Within r2SCAN+rVV10, Sn3As4 (space group C2/m) is found to have a N(EF) of 0.31 per eV per atom.
rhombohedral C24H31BN9Tl (space group No. 160) was studied in r2SCAN+rVV10, where its CBM effective mass equals 8.10 m₀.